DFT results

According to r2SCAN, V7O12 (R-3) has an atomic volume of 9.6 Å³/atom.
At the HSE06 level, Cs3BiTe3 (C2/c) shows a calculated minimum direct band gap of 1.94 eV and a calculated band-gap energy (incl. SOC) of 1.55 eV.
At the r2SCAN+U level, Ca4CrTiV2O12 (P-1) (remark: without LO-TO splitting) shows a top zone-centre optical mode of 806 cm⁻¹.
At the r2SCAN level, CuGa3P2S2 (Pm) shows an atomic volume of 19.5 Å³/atom.
According to MPB, on r2SCAN with the gap of HSE06, Be4AlAsSe4 (Cmc21) has a minimum pitch between two waveguides at 450 nm of 481 nm.
At the r2SCAN level, Zr2NbAl (Cmcm) shows a shear elastic modulus of 41 GPa and a Young modulus of 111 GPa.
At the r2SCAN level, Ag2InGaTe2Se2 (Pc) shows a K0 of 47 GPa.
According to r2SCAN, Mg3InB4 (P-6m2) has an atomic volume of 12.6 Å³/atom.